First-principles data

Cu-site Ti in amorphous Cu50Zr50, mean value over the sites sampled by r2SCAN (remark: a learned potential made the glass) → magnetic moment of Ti 0.2 μB, distance from Ti to its nearest atom 2.50 Å